Computed values

[r²SCAN] Ag2CdSnS4 [Pm], +4.5% uniaxial strain along [100], other dimensions held (remark: without LO-TO splitting): top zone-centre optical mode = 340 cm^-1
[GGA-PBEsol] NaYO2 [R-3m, #166], on the lattice of YCuO2 (remark: without LO-TO splitting): top zone-centre optical mode = 755 cm^-1
[PET-OMat-S (machine-learned potential)] SrMgAgSn2 [I-4m2] (remark: without LO-TO splitting): top zone-centre optical mode = 222 cm^-1
[r²SCAN] Ga4NP2Sb [P3m1, #156], +1% uniaxial strain along [1-100] (remark: without LO-TO splitting): top zone-centre optical mode = 601 cm^-1
[HSEsol] Y2TeH4 [R-3m, #166] (remark: without LO-TO splitting): top zone-centre optical mode = 1176 cm^-1
[r²SCAN] ZnFe6Ge [P4/mmm, #123], -0.8% biaxial strain in the (001) plane (remark: without LO-TO splitting): top zone-centre optical mode = 311 cm^-1
[r²SCAN] Sn2HfGeO8 [Cmmm, #65] (remark: without LO-TO splitting): top zone-centre optical mode = 799 cm^-1
[r²SCAN] stannite Cu2ZnSiS4 [I-42m] (remark: without LO-TO splitting): top zone-centre optical mode = 501 cm^-1
[SevenNet-0 (machine-learned potential)] BaGeP2 [I-42d, #122] (remark: without LO-TO splitting): top zone-centre optical mode = 289 cm^-1
[MACE-MPA-0 (machine-learned potential)] Zn2CuTa3 [P4/mmm, #123] (remark: without LO-TO splitting): top zone-centre optical mode = 190 cm^-1
[SG4] AlB3P3As [Pm, #6] (remark: without LO-TO splitting): top zone-centre optical mode = 768 cm^-1
[r²SCAN] CuNiWTa [Pmmm, #47] (remark: without LO-TO splitting): top zone-centre optical mode = 235 cm^-1
[GGA-PBEsol] Nb4AsP3 [Pmm2], -4.5% biaxial strain in the (001) plane (remark: without LO-TO splitting): top zone-centre optical mode = 410 cm^-1
[PET-OMat-S (machine-learned potential)] NiFe5 [P4/mmm, #123] (remark: not the ground state; without LO-TO splitting): top zone-centre optical mode = 308 cm^-1
[EAM (force field)] Mo2W [P-1, #2], -3% biaxial strain in the (010) plane (remark: without LO-TO splitting): top zone-centre optical mode = 290 cm^-1
[GGA-PBEsol] WNi2Cu [P4/mmm] (remark: without LO-TO splitting): top zone-centre optical mode = 274 cm^-1
[PET-OMat-S (machine-learned potential)] Pb4SSe2Te [Cmmm, #65] (remark: without LO-TO splitting): top zone-centre optical mode = 156 cm^-1
[PET-OMat-S (machine-learned potential)] FeLaF6 [Fm-3m, #225], +1.6% biaxial strain in the (110) plane, other dimensions held (remark: without LO-TO splitting): top zone-centre optical mode = 561 cm^-1
[PET-OMAD-S (machine-learned potential)] BaNa2 [P6_3/mmc, #194] (remark: without LO-TO splitting): top zone-centre optical mode = 144 cm^-1
[GGA-PBEsol] Ga2Ni3Ge [P-3m1, #164] (remark: without LO-TO splitting): top zone-centre optical mode = 219 cm^-1
[PET-OMAD-S+D3(BJ) (machine-learned potential)] Zn2Hg2BeSe5 [I-4m2, #119], -1.2% uniaxial strain along [100] (remark: without LO-TO splitting): top zone-centre optical mode = 491 cm^-1
[rVV10] BaO4 [P2/m, #10] (remark: doubtful; without LO-TO splitting): top zone-centre optical mode = 1127 cm^-1
[HSEsol] hcp Ag, +2% biaxial strain in the (11-20) plane (remark: without LO-TO splitting): top zone-centre optical mode = 162 cm^-1
[GGA-PBEsol] MoWSi4C6 [P3m1, #156] (remark: without LO-TO splitting): top zone-centre optical mode = 805 cm^-1
[GGA-PBEsol] Nb2MoHfGe2 [I4mm, #107] (remark: without LO-TO splitting): top zone-centre optical mode = 308 cm^-1
[GGA-PBEsol] AgLa [Pm-3m, #221], on the lattice of LaIn (remark: without LO-TO splitting): top zone-centre optical mode = 77 cm^-1
[r²SCAN] HgSrBaP2 [Cmc2_1, #36] (remark: without LO-TO splitting): top zone-centre optical mode = 252 cm^-1
[MACE-MPA-0 (machine-learned potential)] CoAgInSe3 [Cm] (remark: not the ground state; without LO-TO splitting): top zone-centre optical mode = 215 cm^-1
[rVV10] AuGaSSe [P63mc] (remark: without LO-TO splitting): top zone-centre optical mode = 289 cm^-1
[PET-OMat-S (machine-learned potential)] SnGeSeTe [R3m, #160] (remark: without LO-TO splitting): top zone-centre optical mode = 162 cm^-1
[GGA-PBEsol] CsRbZnSe [F-43m] (remark: without LO-TO splitting): top zone-centre optical mode = 91 cm^-1
[PET-OMAD-S (machine-learned potential)] RuNbSi [P-6m2, #187], on the lattice of NbRuGe (remark: without LO-TO splitting): top zone-centre optical mode = 327 cm^-1